First-principles data

La1 Si2 [P4_332, no. 212]; r2SCAN meta-GGA; near-Fermi-level density of states (DOS, window half-width ≈ 0.4 eV): 0.681 states/eV per atom
Co2IrSi6 [I4/mmm]; SevenNet-0 (machine-learned potential); formation energy per atom: -0.47 eV per atom